Simulation summary

| Formula | Symmetry | Functional | Result |
|---|---|---|---|
| SrHgSiS4 | Ama2 | r²SCAN+rVV10 | formation energy per atom -1.17 eV atom⁻¹ |
| Ta3FeN | Cmcm | r2SCAN | bulk elastic modulus 253 GPa |